Calculations on a S substitutional on N next to a Cd substitutional on Ga in GaN (charge +1, spin 1/2, about C1 symmetry, nucleus: N with 3 Ga at 1.90 to 1.92 Å and 1 Cd at 2.10 Å, 3.63 Å from the atom with the most spin) with DD-PBE0 on HSE06 geometries yield an isotropic part of the nitrogen-14 hyperfine tensor of 2.06 MHz, a ¹⁴N dipolar HFCC A$_{dip}$ (A∥ = A$_{iso}$ + 2A_dip) of 4.24 MHz, a ¹⁴N nuclear quadrupole coupling constant of -0.95 MHz and a Voronoi atomic spin population ρ of 0.079 electrons.
With r²SCAN on HSE06 geometries, we obtain for Mo on Al's site in wurtzite AlN (space group P63mc) (charge 0, spin 1/2, about Cs symmetry, nucleus: N with 3 Al at 1.87 Å and 1 Mo at 2.22 Å, 2.22 Å from the atom with the most spin) (remark: the ground state is unsure; in a test radical the isotropic part was over 25% off the all-electron value) an isotropic part of the nitrogen-14 hyperfine tensor of -0.84 MHz and a ¹⁴N dipolar HFCC A$_{dip}$ (A∥ = A$_{iso}$ + 2A_dip) of 1.35 MHz.